Calculated properties

Hf3Co2Cu intermetallic in P4/mmm, Cd(Cu) defect, 1 out of 4
functional: DFT (PBEsol)
D(E) averaged from about 0.4 eV below to about 0.4 eV above EF: 0.912 states/eV per atom
spin polarisation in the vicinity of the Fermi level: -2.26 %
net spin magnetic moment per cell: 1.952 Bohr magnetons
maximum spin magnetic moment on a single atom: 0.471 Bohr magnetons

Ca3Cu2Ga9 intermetallic in Immm, Si(Ga) defect (6-fold site), dopant: Si, 11.1%
functional: HISS
D(E) averaged from about 0.4 eV below to about 0.4 eV above EF: 0.213 states/eV per atom

Mo3VS6Se2 in Pm
functional: rev-vdW-DF2
D(E) averaged from about 0.4 eV below to about 0.4 eV above EF: 0.333 states/eV per atom

TiIrCoAl intermetallic in F-43m, Fe(Ir) defect, 1 out of 8
functional: BEEF-vdW
D(E) averaged from about 0.4 eV below to about 0.4 eV above EF: 0.424 states/eV per atom
net spin magnetic moment per cell: 7.001 Bohr magnetons
maximum spin magnetic moment on a single atom: 0.906 Bohr magnetons

pentaniobium trisilicide in Fmmm, Pd(Si) defect (9-fold site), 1 out of 12
functional: rMS-RPBEl
D(E) averaged from about 0.4 eV below to about 0.4 eV above EF: 0.403 states/eV per atom

La2Cu9Mn3P7 in P-6
functional: DFT (PBEsol)
remark: not the ground state
D(E) averaged from about 0.4 eV below to about 0.4 eV above EF: 0.429 states/eV per atom
spin polarisation in the vicinity of the Fermi level: -8.40 %
maximum spin magnetic moment on a single atom: 3.062 Bohr magnetons

Mg3La4Zn intermetallic in P4/mmm, neutral V(Mg) defect (8-fold site), simulation box of 32 atoms
functional: r2SCAN+D3(BJ)+SOC
D(E) averaged from about 0.4 eV below to about 0.4 eV above EF: 1.037 states/eV per atom

Fe3Co2Pd4Ni3 in Pmm2, neutral Pd-on-Co antisite (next to 2 Co, 4 Fe and 6 Pd), 48-atom cell
functional: DFT (PBEsol)
D(E) averaged from about 0.4 eV below to about 0.4 eV above EF: 0.795 states/eV per atom
spin polarisation in the vicinity of the Fermi level: -55.55 %
net spin magnetic moment per cell: 60.87 Bohr magnetons
maximum spin magnetic moment on a single atom: 3.077 Bohr magnetons

Ca6CuPdGa6Sn4 in P-62m
functional: optB88-vdW
D(E) averaged from about 0.4 eV below to about 0.4 eV above EF: 0.341 states/eV per atom

La6PtSe3S2 in P-1, neutral Se vacancy (site 2 of 2), 36-atom cell
functional: HSE06 hybrid DFT
D(E) averaged from about 0.4 eV below to about 0.4 eV above EF: 0.493 states/eV per atom

yttrium tungsten oxide YW4O12 in I4/mmm
functional: r2SCAN meta-GGA
D(E) averaged from about 0.4 eV below to about 0.4 eV above EF: 0.209 states/eV per atom

Ge5Si5C2 in P1, neutral V(Ge) defect (site 2 of 5), simulation box of 48 atoms
functional: r2SCAN meta-GGA
D(E) averaged from about 0.4 eV below to about 0.4 eV above EF: 0.147 states/eV per atom

Ca3Mg2NbO6 in C2
functional: SCAN
D(E) averaged from about 0.4 eV below to about 0.4 eV above EF: 0.388 states/eV per atom

Pd3Ag13 in Amm2, Zn substituting for Ag (site 4 of 7), 1 in 26
functional: DFT (PBEsol)
D(E) averaged from about 0.4 eV below to about 0.4 eV above EF: 0.270 states/eV per atom

scandium silicide Sc3Si2 in P4/mbm, As(Si) defect, 1 out of 12
functional: HSE06 hybrid DFT
D(E) averaged from about 0.4 eV below to about 0.4 eV above EF: 0.567 states/eV per atom

WAl5 in P6322, Re substituting for W, 12.5% Re
functional: HSE06 hybrid DFT
D(E) averaged from about 0.4 eV below to about 0.4 eV above EF: 0.166 states/eV per atom

barium zinc gallium silicide Ba2ZnGa4Si3 in P-4m2, neutral V(Si) defect (5-fold site), simulation box of 30 atoms
functional: DFT (PBEsol)
D(E) averaged from about 0.4 eV below to about 0.4 eV above EF: 0.361 states/eV per atom

barium iridium nickel arsenide BaIrNiAs2 in I-4m2, neutral Ni(i) defect, simulation box of 25 atoms
functional: DFT (PBEsol)
D(E) averaged from about 0.4 eV below to about 0.4 eV above EF: 0.666 states/eV per atom

Ag3AsO4 in P-43n, Al substituting for Ag, 8.33% Al
functional: DFT (PBEsol)
D(E) averaged from about 0.4 eV below to about 0.4 eV above EF: 0.064 states/eV per atom

MnFeCo5 in P2/m
functional: HSE06 hybrid DFT
D(E) averaged from about 0.4 eV below to about 0.4 eV above EF: 0.319 states/eV per atom
spin polarisation in the vicinity of the Fermi level: -34.94 %
maximum spin magnetic moment on a single atom: 3.469 Bohr magnetons

Ta5VCr2 in I4/mmm
functional: AM05
D(E) averaged from about 0.4 eV below to about 0.4 eV above EF: 1.253 states/eV per atom

Zr2CoNiGe2 in P-4m2
functional: BLYP
D(E) averaged from about 0.4 eV below to about 0.4 eV above EF: 0.714 states/eV per atom
spin polarisation in the vicinity of the Fermi level: -2.67 %
maximum spin magnetic moment on a single atom: 0.386 Bohr magnetons

YGa3 intermetallic in R-3m, Ge(Ga) defect (12-fold site), 1 out of 36
functional: r2SCAN meta-GGA
D(E) averaged from about 0.4 eV below to about 0.4 eV above EF: 0.289 states/eV per atom

Hf4SiC2 in P21/m, neutral Hf vacancy (16-fold site), 28-atom cell
functional: r2SCAN meta-GGA
D(E) averaged from about 0.4 eV below to about 0.4 eV above EF: 0.414 states/eV per atom

ruthenium iridium oxide RuIrO4 in I41md
functional: HISS
D(E) averaged from about 0.4 eV below to about 0.4 eV above EF: 0.289 states/eV per atom
enthalpy of mixing ΔH_mix from the P42/mnm end members RuO2 and IrO2: -1.927 meV/atom

Zr3Ag intermetallic in Pm-3n
functional: DFT-LDA
D(E) averaged from about 0.4 eV below to about 0.4 eV above EF: 1.098 states/eV per atom

Ti2Sn intermetallic in P63/mmc, Si(Ti) defect (11-fold site), 1 out of 24
functional: r2SCAN meta-GGA
D(E) averaged from about 0.4 eV below to about 0.4 eV above EF: 0.814 states/eV per atom

Sc3Zn7Ga2 intermetallic in C2/m, Cd(Ga) defect, 1 out of 6
functional: vdW-DF2
D(E) averaged from about 0.4 eV below to about 0.4 eV above EF: 0.666 states/eV per atom

Pt4PdCu4 intermetallic in I4/mmm, neutral V(Cu) defect, simulation box of 27 atoms
functional: SCAN+rVV10
D(E) averaged from about 0.4 eV below to about 0.4 eV above EF: 0.810 states/eV per atom

Ta3TiV2C6 in P3m1, neutral Ti-on-Ta antisite (site 1 of 3), 48-atom cell
functional: HSE06 hybrid DFT
D(E) averaged from about 0.4 eV below to about 0.4 eV above EF: 0.302 states/eV per atom

Pd2NiAu3Sn6 intermetallic in C2/m
functional: OFR2
D(E) averaged from about 0.4 eV below to about 0.4 eV above EF: 0.402 states/eV per atom

Rh2AuIn intermetallic in P4/mmm, Ga(Au) defect, dopant: Ga, 12.5%
functional: LAK
D(E) averaged from about 0.4 eV below to about 0.4 eV above EF: 0.748 states/eV per atom